Simulation summary

At the PBE+D3(BJ) level, Hg2Ga2Se3Te (space group P3m1) shows a theoretical density of 7.254 g/cm^3, a mean distance to the closest neighbouring atom of 2.580 angstrom, a unit-cell parameter a of 3.749 angstrom, a cell parameter along the c axis of 17.02 angstrom and an avg. NN distance at the Hg site (4 neighbors) of 2.772 angstrom.
At the PBE+U level, 6H-Ir2FeBa3O9 shows an atomic volume of 13.8 Å^3/atom.